Computed values

crystal & method & gain of the lowest order found, collinear or not, over the try's own [meV per magnetic atom] & gain of a non-collinear order with the crystal held [meV per magnetic atom] & angle between the nearest spins that lie on no one line [°] & gain of a non-collinear order over the lowest collinear one [meV per magnetic atom] & gain of a non-coplanar order over the lowest flat or collinear one [meV per magnetic atom] & lead of the lowest order, collinear or not, over parallel spins [meV per magnetic atom] \\
\hline
hexagonal FeInO3 & r2SCAN+U & 12.1 & 16.2 & 120 & 12.1 & 0.0 & 202 \\